{"formula": "Ru (20-21) grain boundary with C segregated to interstitial sites 1 and 2", "xc": "r2SCAN (our DFT code, on a learned potential's structure, mesh ang: 28, transmission mesh ang: 180)", "specific resistance [fΩ m²]": 0.866}
{"formula": "Σ = 3 (111) boundary in molybdenum with oxygen occupying interstice 3 (2-fold cell)", "xc": "r2SCAN (CP2K, on a learned potential's structure, mesh ang: 28, transmission mesh ang: 130)", "specific resistance [fΩ m²]": 0.918}
{"formula": "Σ17(410) Cu GB with S_Cu at the loose site", "xc": "r2SCAN (CP2K, on a learned potential's structure)", "specific resistance [fΩ m²]": 0.752}
{"formula": "(11-23) grain boundary in Ru with vacancies at both the loose site and the tight site", "xc": "LDA (CP2K, on a learned potential's structure, grid ry: 600, mesh ang: 28, transmission mesh ang: 130)", "specific resistance [fΩ m²]": 0.749}